First-principles data

Within rev-vdW-DF2, Ru(10-15) with adsorbed CH3O is found to have a d(O_ads–Ru_surf), shortest of 2.07 angstrom, a C–H bond length in the adsorbate of 1.10 angstrom and a C–O bond length in the adsorbate of 1.43 angstrom.